Computed values

- monoclinic C<sub>2</sub>N<sub>2</sub>SiTi<sub>6</sub> (C2/m, #12): r2SCAN (remark: doubtful: the cell and its end members may not have kept one structure) alloy formation enthalpy from the C2/m parent compounds Ti<sub>6</sub>C<sub>3</sub>N<sub>2</sub> and Ti<sub>6</sub>Si<sub>3</sub>N<sub>2</sub> 168.5 meV/atom